Calculated properties

When the reaction CCCCC* → CCCC* + C* on Ir(211) is calculated with rev-vdW-DF2 (remark: this method missed its lab check), the activation energy (E$_{a}$) relative to the adsorbed reactant state is 1.36 eV.
When the reaction BuSH → SBu* + H* (by S-H scission, opening one of the surface's Si-N bonds; BuSH = butanethiol) on β-Si3N4(0001) with 6.0 Si-H and 6.0 NH per nm² (1.50 nm² cell) is calculated with optB88-vdW//r2SCAN+rVV10 (remark: not checked against measurements), the reaction energy from the separated reactants to the adsorbed products is 0.47 eV.
We ran PBEsol on r2SCAN geometries on the recoil ejection of Al from the surface of bare α-Al2O3(0001) (kick 25° from the outward normal at a random open azimuth to the Al atom, which has 3 Al-O bonds to the surface and is outermost, 1.37 nm² cell at 0 K) (remark: not checked against measurements) and found that its rigid dissociation energy for loss of neutral Al (no atoms relaxed) is 14.70 eV.
We ran ωB97M-V//ωB97X-D3(BJ) on the gas-phase dissociation CuCl(NCMe)⁺ → CuCl + MeCN⁺ (NCMe: acetonitrile) (remark: not checked against measurements; unsure, as CCSD(T) disagrees; the double hybrid and the other functionals disagree) and found that its energy change on dissociation at 0 K is 4.84 eV.
When a single Mo adatom on monolayer MoS2 is calculated with r2SCAN+rVV10 (remark: this method missed its lab check on metal adatoms; functionals disagree on its spin), the E$_{b}$ of the adatom relative to the free atom (negative = bound) is -1.141 eV.
When gaseous Ir(CO)(NO) (name: carbonyl(nitrosyl)iridium) is calculated with binary-encounter-Bethe (BEB) theory on Hartree-Fock orbitals with an ωB97M-V threshold (remark: not checked against measurements; its ionization threshold is unsure; Hartree-Fock's electronic state may differ from DFT's), the total cross section for ionization by electron impact at 10 eV is 0.197 Å², the total cross section for ionization by electron impact at 12 eV is 0.918 Å², the total cross section for ionization by electron impact at 15 eV is 2.25 Å², the total cross section for ionization by electron impact at 20 eV is 4.17 Å², the total cross section for ionization by electron impact at 30 eV is 7.46 Å² and the total cross section for ionization by electron impact at 50 eV is 10.4 Å².
We ran ωB97X-D3(BJ) on gaseous SnH2(SiH3) (name: dihydrido(silyl)tin) and found that its zero-point energy is 1.013 eV, its lowest harmonic vibrational frequency is 100 cm^-1 and its highest harmonic vibrational frequency is 2255 cm^-1.
We ran r2SCAN on a Zn atom (bonded to 5 O; to 4 O without the defect; 3.63 Å from the defect) at an O vacancy (charge 0; the missing O was bonded to 3 In and 1 Ga; nearest metals Ga at 1.6 Å, In at 1.8 Å, In at 2.4 Å, In at 2.7 Å and In at 3.4 Å) in amorphous phase of In-Ga-Zn-O with 3:1:1 cation stoichiometry (remark: not checked against measurements; a learned potential made the glass; with the core hole its sign may differ) and found that its initial-state chemical shift of the Zn 1s binding energy from its mean in the defect-free film is -0.34 eV and its Zn 1s binding energy shift in the initial-state approximation, relative to the same atom without the defect is -0.22 eV.
When CH$_{2}$CHCH(CH$_{2}$)O* → CH$_{2}$CH(O)CHCH* + H* on Mo(110) is calculated with optB88-vdW//rev-vdW-DF2 (remark: not checked against measurements), the energy of reaction with all species adsorbed separately is -0.57 eV.
When the reaction SiI* → I* + Si* on Si-terminated MnP-type RhSi(011) (axes b < a < c) is calculated with harmonic transition-state theory on rev-vdW-DF2 (remark: this method missed its lab check on barriers), the 200 °C forward rate constant, log10(k/s⁻¹) is 10.8, the 300 °C forward rate constant, log10(k/s⁻¹) is 11.1, the 400 °C forward rate constant, log10(k/s⁻¹) is 11.2 and the log₁₀(k_−1/s⁻¹), reverse step, per site with θ = 1 for each reacting adsorbate, T = 300 °C is 7.9.
When a defect pair of a C-on-O substitution and an O vacancy defect in baddeleyite (ZrO$_{2}$) (charge -1, spin 1/2, on the O site with 4 Zr at a mean 2.21 Å and the O site with 3 Zr at a mean 2.09 Å, about C1 symmetry, nucleus: Zr with 7 O at 2.06 to 2.28 Å, 3.39 Å from the atom with the most spin) is calculated with DD-PBE0 on HSE06 geometries (remark: hardly checked against measurements for such a metal; much of the isotropic part may be the PAW potential's error; the isotropic part is numerically unsure by about 3 MHz; the orbital term is left out, and may be large; the isotropic part lacks core polarization), the ⁹¹Zr isotropic hyperfine coupling constant is -9.63 MHz.
When the gas-phase abstraction Mo(PhEt)2 + H → Mo(cyclo[C(CHCH3)CHCHCHCHCH])(PhEt) + H2 (PhEt: ethylbenzene) is calculated with ωB97M-V//ωB97X-D3(BJ) (remark: this method missed its lab check on transition metals' reaction enthalpies), the molar reaction enthalpy Δ$_{r}$H at T = 298 K is -62.3 kJ/mol, the ΔG$_{rxn}$ (100 °C, 1 bar) is -75.1 kJ/mol, the ΔG$_{rxn}$ (200 °C, 1 bar) is -78.9 kJ/mol, the ΔG$_{rxn}$ (300 °C, 1 bar) is -82.8 kJ/mol and the ΔG$_{rxn}$ (400 °C, 1 bar) is -86.8 kJ/mol.
When the band of the O-H stretch of hydrogen-bonded OH bonded to Ge (one mode per cell) at the reacting site after the step O-H* + Hf(NMe2)4 → O-Hf(NMe2)3* + HNMe2 on Ge(100)-(2×1) with 0.5 ML OH and 0.5 ML H (one of each on every dimer, OH all on one side of the row) (1.3 nm² supercell) is calculated with rev-vdW-DF2 (remark: the product may have lower forms), the average length of the stretching bonds is 1.004 Å.
When monolayer H-MoSTe (S–Mo–Te, S side down) stacked on monolayer MoSe$_{2}$ in the AbA CbC configuration (stacking order: bottom → top, anions: uppercase, in-plane lattices: strained to match) is calculated with LDA (remark: not checked against measurements), the vacuum-aligned VBM (upper-side vacuum) is -3.850 eV and the CBM vs. vacuum (top surface) is -3.560 eV.
We ran rev-vdW-DF2 on the elementary step SiHF$_{2}$* → SiHF* + F* on Si-terminated MoSi$_{2}$(10$\bar{1}$1) (hexagonal phase) (remark: not checked against measurements; the surface itself rearranges; a pose with a barely broken bond is lower) and found that its energy of reaction with all species adsorbed separately is -0.12 eV.
When gaseous BCl3(AsH3) (name: (arsine)trichloroboron) is calculated with B2GP-PLYP-D3(BJ)//ωB97X-D3(BJ) (remark: not checked against measurements; DFT may falsely share the charge between the ion's pieces), the adiabatic IP (cation fragments into a weakly bound complex) is 9.12 eV.